DFT results

## Cs2PdI2Cl2 (Pmm2, no. 25)
r²SCAN+rVV10 results
CBM effective mass: 0.96 mₑ